DFT results

PET-OMAD-S+D3(BJ) (machine-learned potential) predicts that 2H-WSSe has a ΔE relative to the P-6m2 ordered structure (0% unlike pairs) of -7.439 meV atom⁻¹.